{"compound": "RhPSe", "space_group": "P2₁3", "method": "r²SCAN", "total (electronic + ionic) dielectric constant": 20.6}
{"compound": "RbNa₂As", "space_group": "Fm-3m", "method": "r²SCAN", "total (electronic + ionic) dielectric constant": 17.4}
{"compound": "RbKO", "space_group": "P-43m", "method": "r²SCAN", "total (electronic + ionic) dielectric constant": 8.8}
{"compound": "BeGeF4", "space_group": "P21/m", "method": "r2SCAN+rVV10", "total (electronic + ionic) dielectric constant": 15.8}
{"compound": "RaSrHf₂O₆", "space_group": "Cmmm", "method": "r²SCAN", "total (electronic + ionic) dielectric constant": 39.7}
{"compound": "Na3AsF6", "space_group": "C2/m", "method": "r²SCAN", "total (electronic + ionic) dielectric constant": 5.1}
{"compound": "SrHgF₄", "space_group": "I4₁/amd", "method": "r2SCAN+rVV10", "total (electronic + ionic) dielectric constant": 8.6}
{"compound": "LiCN", "space_group": "P6₃mc", "method": "r²SCAN", "total (electronic + ionic) dielectric constant": 4.1}
{"compound": "La4O4Te3I4", "space_group": "P2", "method": "r2SCAN+rVV10", "total (electronic + ionic) dielectric constant": 9.9}
{"compound": "CaCdF₄", "space_group": "P4/mmm", "method": "r²SCAN", "total (electronic + ionic) dielectric constant": 7.6}
{"compound": "NaTlF₄", "space_group": "I4₁/amd", "method": "r²SCAN", "total (electronic + ionic) dielectric constant": 8.3}
{"compound": "NaBC", "space_group": "P6₃/mmc", "method": "r2SCAN+rVV10", "total (electronic + ionic) dielectric constant": 10.6}
{"compound": "KN3", "space_group": "R-3m", "method": "r²SCAN", "total (electronic + ionic) dielectric constant": 4.2, "measured": "KN3 (I4/mcm): static permittivity = 6.9"}
{"compound": "Rh₂O₃", "space_group": "C2/m", "method": "r²SCAN", "total (electronic + ionic) dielectric constant": 14.6}
{"compound": "NaC₄N₃", "space_group": "P-1", "method": "r²SCAN", "total (electronic + ionic) dielectric constant": 3.9}
{"compound": "reidite-type HfSiO₄", "method": "r²SCAN", "total (electronic + ionic) dielectric constant": 13.9, "measured": "HfSiO4 (amorphous): static permittivity = 15"}
{"compound": "AlOCl", "space_group": "Pmmn", "method": "HSE06+D3", "total (electronic + ionic) dielectric constant": 6.3}
{"compound": "Ra₂LaBiO₆", "space_group": "R-3", "method": "r²SCAN", "total (electronic + ionic) dielectric constant": 26.3}
{"compound": "K₄SeS₂", "space_group": "R-3m", "method": "r2SCAN+rVV10", "total (electronic + ionic) dielectric constant": 14.1}
{"compound": "LiGaSi2O6", "space_group": "Cc", "method": "r²SCAN", "total (electronic + ionic) dielectric constant": 3.6}
{"compound": "cubic CaZrF₆", "method": "r²SCAN", "total (electronic + ionic) dielectric constant": 5.4}
{"compound": "AlSCl", "space_group": "P3m1", "method": "r2SCAN+rVV10", "total (electronic + ionic) dielectric constant": 6.3}
{"compound": "BN", "space_group": "R3m", "method": "r²SCAN", "total (electronic + ionic) dielectric constant": 6.9, "measured": "BN (hexagonal, P63/mmc): static permittivity = 4.15 (ceramic, 298 K, hot-pressed, 100 Hz to 100 MHz)"}
{"compound": "BeB₂O₄", "space_group": "Cc", "method": "HSE06", "total (electronic + ionic) dielectric constant": 6.4}
{"compound": "BaTiO₃", "space_group": "P4₁", "method": "r²SCAN", "total (electronic + ionic) dielectric constant": 45.8, "measured": "BaTiO3 (P4mm): static permittivity = 1200 (at 3 GHz)"}
{"compound": "1T'''-MoS₂", "method": "r2SCAN+D4", "total (electronic + ionic) dielectric constant": 23.8, "measured": "MoS2 (2H, P63/mmc): static permittivity = 6.28 (single crystal, along c, 298 K, derived from single-oscillator fit, infrared reflectance)"}
{"compound": "BaPa₂O₆", "space_group": "P4/mmm", "method": "r²SCAN", "total (electronic + ionic) dielectric constant": 19.7}
{"compound": "rock-salt PbTe", "space_group": "Fm-3m", "method": "r2SCAN+rVV10", "total (electronic + ionic) dielectric constant": 275.1, "measured": "static permittivity = 400"}
{"compound": "Th(SeO₃)₂", "space_group": "C2/c", "method": "r2SCAN+rVV10", "total (electronic + ionic) dielectric constant": 10.3}
{"compound": "Cs₂LiInF₆", "space_group": "Fm-3m", "method": "r²SCAN", "total (electronic + ionic) dielectric constant": 12.8}
{"compound": "(SeOCl₂)₂(Cl₂)", "space_group": "P-1", "method": "r2SCAN+D4", "total (electronic + ionic) dielectric constant": 5.4}
{"compound": "RaBaHf₂O₆", "space_group": "Fm-3m", "method": "HSE06", "total (electronic + ionic) dielectric constant": 36.9}